First-principles data

Crystal; Symmetry; Theory; Harmonic average of the effective mass of holes over crystal directions [m_0]; G_VRH [GPa]; Aggregate Young's modulus Y (VRH) [GPa]; Elastic modulus C11 [GPa]; Elastic modulus C12 [GPa]
Bi2CN2O2; P-3m1, no. 164; DFT-r2SCAN; 0.994; 25.16; 69.94; 141.3; 74.97